Simulation summary

Ta4Hf3VC6 (tantalum hafnium vanadium carbide) (P1) | r2SCAN meta-GGA | formation energy -0.83 eV/atom
Pt4Ni intermetallic (I4/m) | DFT-LDA (remark: doubtful: it includes the strain energy of another functional's geometry) | formation energy 0.01 eV/atom
Sn3AsTe2 (I4/mmm) | DFT (PBEsol) | formation energy -0.18 eV/atom
LaNi4Ge2 (lanthanum nickel germanide) (I4/mcm) | optPBE-vdW (remark: doubtful: it includes the strain energy of another functional's geometry) | formation energy -0.46 eV/atom
Sc4Li2AlGa3 (Amm2) | HSE06 hybrid DFT | formation energy -0.44 eV/atom
Rb2RhF6 (rubidium rhodium fluoride) (P-3m1) | DFT (PBEsol) | formation energy -2.23 eV/atom
Ti2Mo (I4/mmm) | PET-OMAD-S (machine-learned potential) | formation energy -0.06 eV/atom
SrCaMg2Ag4 intermetallic (Pmm2) | MS1 (remark: doubtful: it includes the strain energy of another functional's geometry) | formation energy -0.28 eV/atom
CsRb3Cd2Sn2 intermetallic (Pm) | PET-MAD-S 1.6 (machine-learned potential) | formation energy -0.28 eV/atom
zirconium tetrachloride (P2/c) | PET-OMat-S+D3(BJ) (machine-learned potential) | formation energy -2.11 eV/atom; vs experimental value: formation enthalpy = -980.52 kJ/mol, or -2.0325 eV/atom (polycrystal, 298.15 K, chlorination calorimetry)
Ni2Pt2Al3Si5 (Fmm2) | DFT (PBEsol) | formation energy -0.63 eV/atom
1T-palladium diselenide | rVV10 | formation energy -0.26 eV/atom
ordered BaS0.2Se0.8 (Immm) | LAK (remark: doubtful: it includes the strain energy of another functional's geometry) | formation energy -2.34 eV/atom
Ti2Ga3 (P4/m) | PET-OMat-S (machine-learned potential) | formation energy -0.46 eV/atom
La3BiIn4O12 (lanthanum bismuth indium oxide) (Pm) | LAK (remark: doubtful: it includes the strain energy of another functional's geometry) | formation energy -2.61 eV/atom
perovskite SrIrO3 (Pnma) | DFT (PBEsol) | formation energy -1.68 eV/atom